Computed values

When Na2U(PO4)2 (P-3, no. 147) is calculated with r2SCAN+U, the EFG V_zz (Na) is -1.99 ×10²¹ V/m², the sodium electric field gradient (EFG) asymmetry parameter is 0.00, the magnitude of C_Q(Na) is 5.02 MHz, the highest Na NQR frequency is 2.51 MHz, the EFG V_zz (P) is -3.23 ×10²¹ V/m² and the phosphorus electric field gradient (EFG) asymmetry parameter is 0.00. When Ta2NbRu3 (Pmma, no. 51) is calculated with r2SCAN meta-GGA, the real part of the relative permittivity at 633 nm is 9.0 and the imaginary dielectric function ε_2(633 nm) is 30.